DFT-HSE06 gives (B, Gd)-codoped w-AlN with B on 16.7% and Gd on 16.7% of cation sites (stress-free, one quasi-random Al32B8Gd8N48 cell, single domain) (remark: not checked against measurements) a piezoelectric constant e33 of 1.66 C/m², a piezoelectric constant e31 of -0.43 C/m², a piezoelectric constant e15 of -0.38 C/m² and a piezoelectric constant e31,f of a clamped film of -1.10 C/m². r2SCAN-D4//PBE0-D3(BJ) gives the gas-phase reaction CoCl2 + H2 → CoHCl + HCl (remark: not checked against measurements) a reaction enthalpy at 298 K of 162.2 kJ/mol. PBE0-D3(BJ)//ωB97X-D3(BJ) gives the gas-phase dissociative electron attachment e⁻ + PH2(OSiMe3) → PH(OSiMe3)⁻ + H (remark: not checked against measurements) a thermochemical threshold energy at 0 K of 2.33 eV. ωB97X-D3(BJ) gives the gas-phase insertion Pt(CH3)2(cod) + SiH2 → Pt(SiH2CH3)(CH3)(cod) (cod: 1,5-cyclooctadiene) a Pt-C distance (broken bond, in the product) of 3.52 Å, a Pt-C Mayer bond order (broken bond, in the product) of 0.00, a Pt-Si distance (new bond in the product) of 2.31 Å, a Pt-Si Mayer bond order (new bond in the product) of 0.93, a Si-C distance (new bond in the product) of 1.88 Å and a Si-C Mayer bond order (new bond in the product) of 1.10.